Compound  Symmetry  Theory  Unscreened plasma frequency [eV]  Square root of the mean-square Fermi velocity [×10⁵ m/s]  Figure of merit ρ0λ [×10⁻¹⁶ Ω m²]  Smallest intraband plasma frequency [eV]  Maximum plasma frequency [eV]  ρ × λ (best axis) [×10⁻¹⁶ Ω m²]
CaRh5Sb2  Immm, no. 71  r2SCAN meta-GGA  3.68  3.45  13.9  3.20  4.05  11.9